First-principles data

corundum (aluminium oxide), scandium substitutional on aluminum (Sc_Al), charge -1, spin 1/2, about C1 symmetry
functional: HSE06
sum of Al atomic spin populations: 0.05 electrons
sum of O atomic spin populations: 0.23 electrons
sum of Sc atomic spin populations: 0.73 electrons

aluminum nitride, calcium substitutional on aluminum paired with an yttrium substitutional on aluminum (Ca_Al–Y_Al), charge +1, spin 1, about Cs symmetry
functional: PBEsol on HSE06 geometries
sum of Al atomic spin populations: 0.03 electrons
sum of Ca atomic spin populations: 0.09 electrons
sum of N atomic spin populations: 1.87 electrons
sum of Y atomic spin populations: 0.01 electrons